clean Ir(111), surface Ir atom (bonded to 9 Ir, and to N of the adsorbate; 0.3 Å above the adsorbate-free surface's top heavy atom; one of 3 alike) beside intact adsorbed ZrCp(NMe2)3, surface concentration Γ = 0.98 nm⁻² / PBEsol ΔSCF on r2SCAN+rVV10 geometries (remark: its lab check passed, but had no case like this; at best metastable, as a reacted form is lower) / binding energy Eb of the iridium 4f7/2 level with respect to the Fermi energy after calibration to one experimental line 60.62 eV / Ir 4f7/2 binding energy shift relative to the substrate peak -0.19 eV